{"formula": "Rh₇Al₃ (110) surface", "sg": "#12", "case": "slab thickness = 7.8 Å", "xc": "DFT-PBEsol", "work function [eV]": 4.80}
{"formula": "Ti₃VC₃", "sg": "#63", "xc": "DFT-r2SCAN", "a-axis length [Å]": 8.280, "lattice parameter b [Å]": 8.652, "c [Å]": 4.353}
{"formula": "Mg4TeS3O16", "sg": "P-43m", "xc": "DFT-r2SCAN", "remark": "doubtful", "directional harmonic mean hole mass ⟨1/m_h*⟩⁻¹ [m0]": 3.186}
{"formula": "Rh₂AgZn₃ (101) surface", "sg": "#123", "case": "slab thickness = 11.5 Å", "xc": "r2SCAN+SOC", "surface energy σ [J/m^2]": 1.81}
{"formula": "CaAg₂Se₂", "sg": "#164", "case": "In_Ca, 1 out of 6", "xc": "DFT-r2SCAN", "ΔE_sub [eV]": 3.86}
{"formula": "Nb₃MnSe₆", "sg": "#182", "case": "Sb_Nb (site 2 of 2), 1 out of 12", "xc": "DFT-PBEsol", "ΔE_sub [eV]": 4.09}
{"formula": "PtPdNi₂", "sg": "#160", "xc": "EAM (force field)", "incompressibility [GPa]": 175}
{"formula": "RaAg₂SiSe₄", "sg": "#23", "xc": "DFT-HSE06", "calculated direct band gap [eV]": 1.917}